Simulation summary

BaSe$_2$ [C2/c]
functional: mBJ
calculated smallest valence-to-conduction band gap at the same k-point: 1.447 eV

SnZrS$_2$Se$_2$ [Cm]
functional: r2SCAN+rVV10
remark: doubtful: the gap is so narrow that the bands may be crossed or inverted
calculated smallest valence-to-conduction band gap at the same k-point: 0.551 eV

Al$_3$InAs$_4$ [Amm2], constrained to the InAl$_3$P$_4$ lattice
functional: HSE
calculated smallest valence-to-conduction band gap at the same k-point: 1.800 eV

SrPb5Te6 [C2/m], at 4.5 GPa
functional: RS-DDH
calculated smallest valence-to-conduction band gap at the same k-point: 1.219 eV